{"formula": "Cr2VAs2I2 (001)", "sg": "C2/m, monoclinic", "case": "film thickness 12.2 Å", "xc": "GGA-PBEsol", "average nearest-neighbor distance [Å]": 2.550, "film thickness (nucleus to nucleus) [Å]": 9.831, "minimum atomic pair distance r_min [Å]": 2.442}
{"formula": "YIn3", "case": "(111)-oriented film, ca. 10 Å thick, outermost indium exchanged for magnesium", "xc": "GGA-PBEsol", "average nearest-neighbor distance [Å]": 3.146, "distance between the outermost atomic planes [Å]": 7.852, "dNN between a substituted site and the rest of the film [Å]": 3.144}
{"formula": "Mg2Zn3Te5 (010)", "sg": "R3m, rhombohedral", "case": "film thickness 4.4 Å", "xc": "GGA-PBEsol", "average nearest-neighbor distance [Å]": 2.604, "film thickness (nucleus to nucleus) [Å]": 2.896, "minimum atomic pair distance r_min [Å]": 2.552}
{"formula": "MgCdZn3S5 (11-20)", "sg": "R3m, rhombohedral", "case": "film thickness 3.9 Å", "xc": "GGA-PBEsol", "average nearest-neighbor distance [Å]": 2.278, "film thickness (nucleus to nucleus) [Å]": 2.671, "minimum atomic pair distance r_min [Å]": 2.235}
{"formula": "Ti3Nb2N5", "sg": "Immm", "case": "(001) surface, 15.2 Å film", "xc": "GGA-PBEsol", "average nearest-neighbor distance [Å]": 2.083, "film thickness (nucleus to nucleus) [Å]": 13.59, "minimum atomic pair distance r_min [Å]": 2.042}
{"formula": "Nb2AsP (010)", "sg": "Imm2, orthorhombic", "case": "film thickness 8.5 Å", "xc": "r²SCAN", "average nearest-neighbor distance [Å]": 2.521, "film thickness (nucleus to nucleus) [Å]": 6.971, "minimum atomic pair distance r_min [Å]": 2.462}
{"formula": "BaSrCa8", "sg": "P4/m", "case": "(110) surface, 18.6 Å film", "xc": "GGA-PBEsol", "average nearest-neighbor distance [Å]": 3.841, "film thickness (nucleus to nucleus) [Å]": 17.30, "minimum atomic pair distance r_min [Å]": 3.794}
{"formula": "rock-salt barium sulfide (110)", "case": "film thickness 20.2 Å", "xc": "GGA-PBEsol", "average nearest-neighbor distance [Å]": 3.096, "film thickness (nucleus to nucleus) [Å]": 17.70, "minimum atomic pair distance r_min [Å]": 3.024}
{"formula": "Li4SSe (11-20)", "sg": "R-3m, rhombohedral", "case": "film thickness 6.2 Å", "xc": "GGA-PBE", "average nearest-neighbor distance [Å]": 2.443, "film thickness (nucleus to nucleus) [Å]": 4.301, "minimum atomic pair distance r_min [Å]": 2.385}
{"formula": "MgPbS2 (010)", "sg": "Pmmn, orthorhombic", "case": "film thickness 8.5 Å", "xc": "r²SCAN", "average nearest-neighbor distance [Å]": 2.655, "film thickness (nucleus to nucleus) [Å]": 5.793, "minimum atomic pair distance r_min [Å]": 2.531}
{"formula": "Pt3Au (001)", "sg": "C2/c, monoclinic", "case": "film thickness 4.6 Å", "xc": "GGA-PBEsol", "average nearest-neighbor distance [Å]": 2.718, "film thickness (nucleus to nucleus) [Å]": 2.675, "minimum atomic pair distance r_min [Å]": 2.696}
{"formula": "In2GaAl2As5 (11-20)", "sg": "R3m, rhombohedral", "case": "film thickness 4.1 Å", "xc": "GGA-PBEsol", "average nearest-neighbor distance [Å]": 2.460, "film thickness (nucleus to nucleus) [Å]": 2.886, "minimum atomic pair distance r_min [Å]": 2.398}
{"formula": "ferroelectric lithium tantalate (11-20)", "sg": "R3c, rhombohedral", "case": "film thickness 7.7 Å", "xc": "GGA-PBEsol", "average nearest-neighbor distance [Å]": 1.903, "film thickness (nucleus to nucleus) [Å]": 7.620, "minimum atomic pair distance r_min [Å]": 1.793}
{"formula": "SnPb2S3 (010)", "sg": "Immm, orthorhombic", "case": "film thickness 8.8 Å", "xc": "GGA-PBEsol", "average nearest-neighbor distance [Å]": 2.824, "film thickness (nucleus to nucleus) [Å]": 5.697, "minimum atomic pair distance r_min [Å]": 2.782}
{"formula": "Al2O3 (alumina)", "sg": "Pnnm, orthorhombic", "case": "(010) slab, film thickness 19.4 Å", "xc": "GGA-PBE", "average nearest-neighbor distance [Å]": 1.728, "film thickness (nucleus to nucleus) [Å]": 18.86, "minimum atomic pair distance r_min [Å]": 1.686}
{"formula": "CrFeTe2 (010)", "sg": "Imm2, orthorhombic", "case": "film thickness 5.7 Å", "xc": "GGA-PBE", "average nearest-neighbor distance [Å]": 2.605, "film thickness (nucleus to nucleus) [Å]": 5.457, "minimum atomic pair distance r_min [Å]": 2.324}
{"formula": "CdZnCl4", "sg": "C2/m", "case": "sheet, 2 layers", "xc": "PBE+D3(BJ)", "average nearest-neighbor distance [Å]": 2.513, "distance between the outermost atomic planes [Å]": 8.980, "average interlayer spacing [Å]": 5.919}
{"formula": "AuAg3 (001)", "sg": "C2/m, monoclinic", "case": "film thickness 4.9 Å", "xc": "DFT-LDA", "average nearest-neighbor distance [Å]": 2.721, "film thickness (nucleus to nucleus) [Å]": 3.734, "minimum atomic pair distance r_min [Å]": 2.703}
{"formula": "rock-salt scandium nitride (110)", "case": "film thickness 16.0 Å", "xc": "GGA-PBE", "average nearest-neighbor distance [Å]": 2.165, "film thickness (nucleus to nucleus) [Å]": 14.14, "minimum atomic pair distance r_min [Å]": 2.103}
{"formula": "GeSi2N4 (010)", "sg": "P21/m, monoclinic", "case": "film thickness 6.0 Å", "xc": "GGA-PBE", "average nearest-neighbor distance [Å]": 1.698, "film thickness (nucleus to nucleus) [Å]": 4.971, "minimum atomic pair distance r_min [Å]": 1.616}
{"formula": "MgHg4Te5 (100)", "sg": "I-4m2, tetragonal", "case": "film thickness 6.9 Å", "xc": "GGA-PBEsol", "average nearest-neighbor distance [Å]": 2.771, "film thickness (nucleus to nucleus) [Å]": 5.104, "minimum atomic pair distance r_min [Å]": 2.734}
{"formula": "CrMnTe2 (10-10)", "sg": "P-3m1, trigonal", "case": "film thickness 10.6 Å", "xc": "GGA-PBEsol", "average nearest-neighbor distance [Å]": 2.747, "film thickness (nucleus to nucleus) [Å]": 9.510, "minimum atomic pair distance r_min [Å]": 2.731}
{"formula": "CrSiTe3 (chromium silicon telluride)", "sg": "R-3, rhombohedral", "case": "atomically thin sheet, 1 ML", "xc": "rev-vdW-DF2", "average nearest-neighbor distance [Å]": 2.536, "distance between the outermost atomic planes [Å]": 3.447, "length of lattice vector a [Å]": 6.784}
{"formula": "TiMoP2", "sg": "Imm2", "case": "(010) surface, 9.9 Å film", "xc": "GGA-PBE", "average nearest-neighbor distance [Å]": 2.431, "film thickness (nucleus to nucleus) [Å]": 8.429, "minimum atomic pair distance r_min [Å]": 2.362}